Formula; Case; Functional; Remark; Result
methylated a-SiO₂ slab modeling SiOCH, bearing 2.8 Si-CH₃ groups and 1.4 OH groups per nm²; "reaction O-H* + Ru(acac)3 → O-Ru(acac)2* + Hacac (Ru(acac)3 = tris(acetylacetonato)ruthenium) at a full inhibitor layer of acetic acid (bound by AcOH + OH* → C2H3O2* + H2O; 0.7 per nm²), in-plane cell area 1.45 nm², pressure of the gas 10 Pa"; transition-state theory on optB88-vdW//r2SCAN+rVV10; "not checked against measurements; crowded by its periodic images; one patch of a glass that a learned potential made; the slab may have a lower form; with estimated vibrations"; "log10 of the site-normalised net rate (s⁻¹) at 150 °C, parallel reactions not considered -17.8; log10 of the site-normalised net rate (s⁻¹) at 250 °C, parallel reactions not considered -14.9; log10 of the site-normalised net rate (s⁻¹) at 350 °C, parallel reactions not considered -13.2"
amorphous Si3N4 with 4.3 NH2 and 4.3 NH per nm²; reaction N-H* + Hf(NMe2)4 → N-Hf(NMe2)3* + HNMe2 (Hf(NMe2)4 = tetrakis(dimethylamido)hafnium), 1.16 nm² cell, gas at 10 Pa; transition-state theory on rev-vdW-DF2//r2SCAN+rVV10; "this method missed its lab check on sticking probabilities; crowded by its periodic images; includes a surface proton's move; its edge-sharing tetrahedra may be unusually reactive; one patch of a glass that a learned potential made; the adsorbed molecule has a nearly broken bond; the slab has a lower form"; "log10 of the site-normalised net rate (s⁻¹) at 150 °C, parallel reactions not considered 0.6; log10 of the site-normalised net rate (s⁻¹) at 250 °C, parallel reactions not considered -0.8; log10 of the site-normalised net rate (s⁻¹) at 350 °C, parallel reactions not considered -1.7; log10 of the site-normalised net rate (s⁻¹) at 450 °C, parallel reactions not considered -2.4"
clean Ru(0001) surface; "reaction Hf(NEtMe)4 → C12H31HfN4* + H* (by C-H scission; Hf(NEtMe)4 = tetrakis(ethylmethylamido)hafnium) at a full inhibitor layer of acetylacetone (enol) (bound by Hacac → C5H7O2* + ½ H2; 2.5 per nm²), less one molecule per cell,, in-plane cell area 1.57 nm², pressure of the gas 10 Pa"; transition-state theory on optB88-vdW//r2SCAN+rVV10; "not checked against measurements; a product has no bond to the surface, and might desorb; assumes that the H is carried off; with estimated vibrations"; "log10 of the site-normalised net rate (s⁻¹) at 150 °C, parallel reactions not considered 2.1; log10 of the site-normalised net rate (s⁻¹) at 250 °C, parallel reactions not considered 0.5; log10 of the site-normalised net rate (s⁻¹) at 350 °C, parallel reactions not considered -0.7"
amorphous Al2O3 with 7.2 OH per nm²; "reaction Mo(cht)(CO)3 → Mo(cht)(CO)2* + CO (Mo(cht)(CO)3 = tricarbonyl(cycloheptatriene)molybdenum) at a full inhibitor layer of (dimethylamino)trimethylsilane (bound by SiMe3(NMe2) + H* → SiC3H9* + C2H7N; 2.7 per nm²), less one molecule per cell,, 1.11 nm² cell, gas at 10 Pa"; transition-state theory on HSE06-D3(BJ)//r2SCAN+rVV10; "not checked against measurements; an unconfirmed saddle; one patch of a glass that a learned potential made; the slab has a lower form; with estimated vibrations"; "log10 of the site-normalised net rate (s⁻¹) at 150 °C, parallel reactions not considered -11.8; log10 of the site-normalised net rate (s⁻¹) at 250 °C, parallel reactions not considered -10.1; log10 of the site-normalised net rate (s⁻¹) at 350 °C, parallel reactions not considered -8.9"
clean W(110) surface; "reaction Si(nBu)(OH)3 → C4H11O3Si* + H* (by O-H scission; Si(nBu)(OH)3 = butyltrihydroxysilane), in-plane cell area 1.13 nm², pressure of the gas 10 Pa"; transition-state theory on optB88-vdW//r2SCAN+rVV10; "r2SCAN+rVV10 missed its lab check on sticking probabilities; the adsorbed molecule has a nearly broken bond; with estimated vibrations"; "log10 of the site-normalised net rate (s⁻¹) at 150 °C, parallel reactions not considered 4.3; log10 of the site-normalised net rate (s⁻¹) at 250 °C, parallel reactions not considered 4.3; log10 of the site-normalised net rate (s⁻¹) at 350 °C, parallel reactions not considered 4.3; log10 of the site-normalised net rate (s⁻¹) at 450 °C, parallel reactions not considered 4.2"
a-HfO₂ slab with 6.7 surface OH per nm²; "reaction O-H* + HfI4 → O-HfI3* + HI at a full inhibitor layer of butylphosphonic acid (bound by BuPO3H2 + OH* → PC4H10O3* + H2O; 3.3 per nm²), in-plane cell area 1.19 nm², pressure of the gas 10 Pa"; transition-state theory on ωB97M-V//r2SCAN+rVV10; "not checked against measurements; from a constrained structure, not a true saddle; one patch of a glass that a learned potential made; the true top may be higher; with estimated vibrations"; "log10 of the site-normalised net rate (s⁻¹) at 150 °C, parallel reactions not considered -5.5; log10 of the site-normalised net rate (s⁻¹) at 250 °C, parallel reactions not considered -4.9; log10 of the site-normalised net rate (s⁻¹) at 350 °C, parallel reactions not considered -4.4"